First-principles data

HSE predicts that N on O's site with added H near the interface of amorphous Al2O3 on amorphous InGa3Zn2O8 (2.5 Å into the amorphous InGa3Zn2O8 from interface 1) (remark: one site in one model; the passivant doesn't stay bonded at the defect; this method missed its lab check) has an isotropic N-14 hyperfine coupling constant of the atom with the largest spin density, charge state +4 of 30.0 MHz. HSE predicts that defect complex of N_O and H near the interface of amorphous Al2O3 on amorphous InGaZnO4 (0.2 Å from interface 1 on the amorphous InGaZnO4 side) (remark: one site in one model; the passivant doesn't stay bonded at the defect; this method missed its lab check) has an isotropic N-14 hyperfine coupling constant of the atom with the largest spin density, charge state +1 of 26.7 MHz. HSE predicts that N on O's site with added H near the interface of amorphous Al2O3 on β-Ga2O3(-201) (5.9 Å into the β-Ga2O3 from interface 1) (remark: one site in one model; its depth differs with its charge; this method missed its lab check) has an isotropic N-14 hyperfine coupling constant of the atom with the largest spin density, charge state +1 of 25.4 MHz. HSE gives N on O's site with added F near the interface of amorphous SiO2 on amorphous InGaZnO4 (model 2) (3.5 Å into the amorphous InGaZnO4 from interface 1) (remark: one site in one model; its depth differs with its charge; this method missed its lab check) an isotropic N-14 hyperfine coupling constant of the atom with the largest spin density, charge state -1 of 36.1 MHz. HSE gives an Al-vacancy defect near the interface of pseudomorphically strained Al0.25Ga0.75N on GaN(0001) (depth 1.6 Å in Al0.25Ga0.75N from interface 1, GaN Ga-face (0001) contacting Al0.25Ga0.75N, bonded to 4 N) (remark: one site in one model; the defect moves or rebonds away from this site; this method missed its lab check) an isotropic N-14 hyperfine coupling constant of the atom with the largest spin density, charge state +2 of 66.1 MHz. HSE predicts that an O vacancy plus N close to the interface between amorphous SiO2 and β-phase Ga2O3(-201) (at a depth of 1.0 Å inside the β-Ga2O3, measured from interface 1) (remark: one site in one model; this method missed its lab check) has an isotropic N-14 hyperfine coupling constant of the atom with the largest spin density, charge state +2 of 29.1 MHz. HSE predicts that Ga_Si near the interface of the SiO2-capped polar faces of Al0.25Ga0.75N (2.3 Å into the a-SiO2 layer from interface 1 with the (0001) metal face of Al0.25Ga0.75N, bonded to 4 O) (remark: one site in one model; this method missed its lab check) has an isotropic N-14 hyperfine coupling constant of the atom with the largest spin density, charge state 0 of 33.7 MHz. HSE gives the N-decorated V_O near the interface between the (001) face of monoclinic HfO2 and amorphous SiO2 (1.5 Å from interface 1 in m-HfO2) (remark: one site in one model; this method missed its lab check) an isotropic N-14 hyperfine coupling constant of the atom with the largest spin density, charge state +4 of 38.3 MHz. HSE predicts that V_O–N complex near the a-Hf0.5Zr0.5O2/a-SiO2 interface (1.2 Å from interface 1 on the amorphous Hf0.5Zr0.5O2 side) (remark: one site in one model; this method missed its lab check) has an isotropic N-14 hyperfine coupling constant of the atom with the largest spin density, charge state 0 of 20.1 MHz. HSE gives nitrogen interstitial near the heterointerface of an amorphous Al2O3 film on amorphous InGaZn4O7 (1.7 Å from interface 1 on the a-InGaZn4O7 side, q = +3: 1 Al + 2 O neighbours, q = -1: 1 O + 3 Zn neighbours) (remark: one site in one model; its depth differs with its charge; this method missed its lab check) an isotropic N-14 hyperfine coupling constant of the atom with the largest spin density, charge state +2 of 37.0 MHz. HSE gives V_O–N complex near the a-ZrO2/a-SiO2 interface (0.3 Å from interface 1 on the amorphous ZrO2 side) (remark: one site in one model; this method missed its lab check) an isotropic N-14 hyperfine coupling constant of the atom with the largest spin density, charge state 0 of 23.6 MHz.